DFT results

| compound | space group | functional | remark | result | experimental value |
|---|---|---|---|---|---|
| Ca4Cu3In2P5 | No. 187 | HSE | - | calculated min. direct gap 1.15 eV; volumetric mass density 4.18 g/cc | - |
| K2BaAu3Sb3 | No. 193 | r2SCAN+rVV10 | - | average volume per atom 30.9 Å^3/atom | - |
| hexagonal antiperovskite NaBa3N | - | r2SCAN+rVV10, from the optical spectrum | - | intraband plasma frequency 2.71 eV | - |
| CsCu4S3 | No. 123 | r2SCAN+rVV10 | - | average volume per atom 18.4 Å^3/atom | - |
| FeIr | No. 221 | time-dependent r2SCAN | - | TDDFT principal electron energy-loss peak position 29.7 eV | - |
| ErTl3 | No. 221 | r²SCAN | 4f moments left out | magnetic moment 0.00 μB/atom | - |
| Cs2SnO3 (cesium stannate) | No. 63 | r²SCAN | - | enthalpy of formation -1.75 eV/atom | - |
| CaMg2Pd4 | No. 139 | r²SCAN | - | volumetric mass density 6.87 g/cc; ΔE vs. competing phases 148 meV atom⁻¹; atomization energy per atom 3.70 eV/atom; DOS(E_F) 0.37 per eV per atom | - |
| α-TiAu | - | r²SCAN | - | enthalpy of formation -0.47 eV/atom | - |
| PtGeSe | Pca21 | r²SCAN | - | volumetric mass density 10.33 g/cc; ΔE vs. competing phases -187 meV atom⁻¹; atomization energy per atom 4.65 eV/atom | density 10.57 g/cm³ (X-ray density) |
| ZrBeB | No. 109 | GGA-PBEsol | - | ω_ln 35.2 meV; London penetration depth λ_L in the clean limit 51 nm; ξ_clean 286 nm; relative width of the superconducting gap distribution on the Fermi surface 22 %; λ⟨ω²⟩ 992 meV² | - |
| Ta2ReTc | No. 123 | r²SCAN | - | calculated electronic band gap 0.00 eV | - |
| KPb2Se2Br | No. 139 | optB86b-vdW | - | enthalpy of formation -0.94 eV/atom | - |
| PbZn4Te5 | No. 156 | r²SCAN | - | enthalpy of formation -0.53 eV/atom | - |
| CaTi2N3 | No. 164 | r²SCAN | - | r2SCAN resistivity of a square wire of width 8 nm at 300 K 71.4 μΩ cm | - |
| FeTeSe | No. 31 | r²SCAN | without LO-TO splitting | ω_max(Γ) 287 cm⁻¹ | - |
| CaPd3 | No. 221 | GGA-PBEsol | - | volumetric mass density 9.00 g/cc; DOS(E_F) 0.87 per eV per atom | - |
| WS2 (tungsten(IV) sulfide) | No. 166 | r2SCAN+D4 | - | volumetric mass density 7.22 g/cc; ΔE vs. competing phases 10 meV atom⁻¹ | WS2 (C7, P63/mmc): density 7.5 g/cm³ |
| TlSeH | Cmc21 | r²SCAN | - | m_h* along the heaviest direction 2.74 m₀; splitting between the top two valence bands at the VBM 0.15 eV; minimum energy separation to the next conduction band for states near the CBM 0.09 eV; smallest energy separation to the next band among states near the valence band maximum 0.02 eV; energy of the lowest opposite-spin conduction state above the conduction band minimum 0.00 eV; magnitude of the exchange splitting of the valence band edge 0.00 eV | - |
| LiNbIrIn | No. 216 | HSE | - | calculated electronic band gap 1.09 eV | - |
| NaSrCoH4 | No. 119 | r²SCAN | - | enthalpy of formation -0.30 eV/atom | - |
| SrIBr (strontium bromoiodide) | No. 62 | r²SCAN | - | high-frequency dielectric constant 3.92 | - |
| PaNiSn | No. 62 | r²SCAN | - | average volume per atom 20.5 Å^3/atom | - |
| Tl3SbO3 | No. 173 | r²SCAN | - | enthalpy of formation -0.94 eV/atom | - |